First-principles data

* [Zr(C2H3O2)(OH)(H2O)6]²⁺(aq), dodecahedral, singlet, ligand bound by 1 carboxyl O; ligand, in any protonation state: acetate: ωB97M-V/SMD//B3LYP-D4 with no outer waters intrinsic atomic orbital (IAO) charge of the Zr atom 1.79 e, intrinsic atomic orbital charge on the acetate ligand -0.50 e, mean IAO charge of the aqua ligands 0.19 e, intrinsic atomic orbital (IAO) charge of the hydroxo ligand -0.41 e, partial charge on the most positive H atom from intrinsic atomic orbital analysis 0.445 e